S at the Cu(111)/TiN(111) coincidence interface with N-terminated TiN, one solute per 0.66 nm² of interface, lattice-matched at 4:3 surface cells with a 30° twist, mismatch strain of -2.4% and -2.4% taken up by TiN by r2SCAN meta-GGA (remark: not checked against measurements; an idealized interface, with no sites tried inside the TiN) -> lowest segregation energy, referenced to a substitutional site in bulk Cu (negative values favour segregation) -0.07 eV
S at the Σ13 symmetric tilt grain boundary of fcc Cu with boundary plane (510) and tilt axis [001], substitutional at a Cu site 1.2 Å from the GB plane, one solute per 0.98 nm² by r2SCAN meta-GGA (remark: this method missed its lab check) -> E_seg relative to a substitutional site in bulk Cu (negative if bound) -1.09 eV
Al at the coincidence-site interface formed by joining Cu(111) to Ti(0001), area per solute 0.66 nm², surface cell ratio 4:3, relative rotation 30°, residual Ti strain -0.6% / -0.6% by RPBE (remark: not checked against measurements; an idealized interface, with no sites tried inside the Ti) -> lowest segregation energy, referenced to a substitutional site in bulk Cu (negative values favour segregation) -0.02 eV
Al at the Cu(111)/β-Si3N4(0001) coincidence interface, substituting at the most open Cu lattice site, areal density one solute per 0.50 nm², 9:1 cell matching, rotation angle 0°, Si3N4 in-plane strains of -0.3% and -0.3% by r2SCAN meta-GGA (remark: not checked against measurements; an idealized interface, with no sites tried inside the Si3N4) -> E_seg relative to a substitutional site in bulk Cu (negative if bound) 0.03 eV
Sn at the coincidence interface between Cu(111) and bcc Ta(110), area per solute 0.78 nm², surface cell ratio 14:10, relative rotation 10.2°, residual Ta strain 3.1% / -2.7% by RPBE (remark: not checked against measurements; an idealized interface, with no sites tried inside the Ta) -> lowest segregation energy, referenced to a substitutional site in bulk Cu (negative values favour segregation) -0.48 eV
Bi at the coincidence interface of Cu(111) with O-terminated α-Al2O3(0001), one solute atom per 0.72 nm², matched at 13:4 surface cells, rotated by 13.9°, Al2O3 strained by -4.2% and -4.2% by r2SCAN meta-GGA (remark: not checked against measurements; an idealized interface, with no sites tried inside the Al2O3; the host has moments that may be an artifact) -> lowest segregation energy, referenced to a substitutional site in bulk Cu (negative values favour segregation) -1.69 eV
interfacial Zn in the Cu(111)/Ta-TaN(0001) coincidence interface (Ta-terminated TaN, WC structure type), solute at the most compressed of the Cu sites, 0.66 nm² of interface per solute, matching 4:3 surface unit cells, rotated 30°, TaN at -0.6% and -0.6% strain by r2SCAN meta-GGA (remark: not checked against measurements; an idealized interface, with no sites tried inside the TaN) -> E_seg relative to a substitutional site in bulk Cu (negative if bound) -0.02 eV
Sn at the coincidence-site interface formed by Cu(111) and wurtzite-type AlN(0001) with Al termination, substituting at the most open Cu lattice site, areal density one solute per 0.72 nm², 13:9 cell matching, rotation angle 13.9°, AlN in-plane strains of -2.2% and -2.2% by r2SCAN meta-GGA (remark: not checked against measurements; an idealized interface, with no sites tried inside the AlN) -> E_seg relative to a substitutional site in bulk Cu (negative if bound) -0.32 eV
Ag at the coincidence-site interface formed by joining Cu(111) to Ru(0001), Cu site, d = 1.1 Å from interface, 0.72 nm²/solute atom, surface cells 13:12, twist θ = 16.1°, ε(Ru) = -2.7% and -2.7% by r2SCAN meta-GGA (remark: not checked against measurements; an idealized interface, with no sites tried inside the Ru) -> E_seg relative to a substitutional site in bulk Cu (negative if bound) 0.04 eV
Co at the metal/ceramic-type coincidence boundary joining Cu(111) to the Si-terminated (111) face of 3C-SiC, solute occupying an Cu site 1.2 Å from the interface plane, one per 0.72 nm², surface cells matched 13:9, rotated by 13.9°, SiC strained -1.4% and -1.4% by r2SCAN meta-GGA (remark: not checked against measurements; an idealized interface, with no sites tried inside the SiC) -> E_seg relative to a substitutional site in bulk Cu (negative if bound) -0.04 eV
sulfur at the commensurate interface between Cu(111) and the Ta-terminated (0001) surface of trigonal Ta2N, solute occupying an Cu site 0.7 Å from the interface plane, one per 0.72 nm², surface cells matched 13:9, rotated by 13.9°, Ta2N strained -1.2% and -1.2% by r2SCAN meta-GGA (remark: not checked against measurements; an idealized interface, with no sites tried inside the Ta2N) -> E_seg relative to a substitutional site in bulk Cu (negative if bound) -0.87 eV
Al at the coherent interface of Cu(111) with two sheets of h-BN, one solute atom per 0.66 nm², matched at 1:1 surface cells, rotated by 0°, BN strained by 0.7% and 0.7% by rev-vdW-DF2 (remark: not checked against measurements; an idealized interface, with no sites tried inside the BN) -> lowest segregation energy, referenced to a substitutional site in bulk Cu (negative values favour segregation) -0.07 eV